Calculated properties

Compound	Symmetry	System	Theory	Remark	Result
petedunnite (ZnCaSi2O6)	C2/c, monoclinic	(110) facet, outermost layer O (out of SiO2), subsurface SiO (out of SiO2) and O, from the bulk band edges	r2SCAN	-	electron affinity 3.19 eV
Ba3IrO5	Immm	(100) surface, ending in Ba3IrO5 over Ba3IrO5	r2SCAN	-	tensile surface stress averaged over directions 2.4 N/m
CaF2	Fm-3m, cubic	Va_Ca-Na_Ca complex	HSE06	the host may rearrange around Na_Ca–v_Ca(-1)	net spin moment (charge -1) 0 μB
YLaSe3	Pnma, orthorhombic	(101) facet, outermost layer La (out of LaSe2), subsurface 2 Se (out of LaSe2) and Se, from the bulk band edges	HSE06	-	electron affinity 3.60 eV